{"formula": "monoclinic RbTaSBr4", "sg": "C2", "case": "neutral rubidium self-interstitial (Rb_{i}), 28 atoms per supercell", "xc": "r2SCAN+D3(BJ)-ATM", "total spin moment per cell [μ_B]": 1, "highest spin magnetic moment among all atomic sites [μ_B]": 0.281}